First-principles data

Calculations on La3NBr6 (Pbca, orthorhombic) with r2SCAN+rVV10 yield a mean net atomic charge of La from Bader analysis of 1.97 e, a mean net atomic charge of N from Bader analysis of -1.67 e and a mean net atomic charge of Br from Bader analysis of -0.71 e. With DFT (r2SCAN), we obtain for Ni6SnSb (Pmm2) a formation energy from the elements of -0.1 eV atom⁻¹. Calculations on BiTi2S (R3m, rhombohedral) with DFT (r2SCAN) yield a volume per atom of 19 Å3/atom. Calculations on RbLiDy2O4 (Cmcm) with r2SCAN shifted to the HSE06 gap yield a refractive index n along [100] at λ = 589 nm of 1.89, an index of refraction along b at a wavelength of 589 nm of 1.86 and a real part of the refractive index for E ∥ c at 589 nm of 1.87.